First-principles data

compound	functional	remark	site-to-site standard deviation of the effective correlation energy U at void-adjacent sites [eV]
amorphous In-Zn-O (In:Zn = 2:1) containing one interstitial O₂ molecule	HISS	a learned potential made the glass; not checked against measurements, and a related check on crystals missed	0.46
O₂ molecule at an interstitial site in amorphous InGaZnO with an In:Ga:Zn ratio of 2:1:3	DD-PBE0	a learned potential made the glass; not checked against measurements, and a related check on crystals missed	0.36
interstitially incorporated O₂ molecule in underdense amorphous InGaZnO₄ (density 4.75 g cm⁻³)	HSE	a learned potential made the glass; not checked against measurements, and a related check on crystals missed	0.29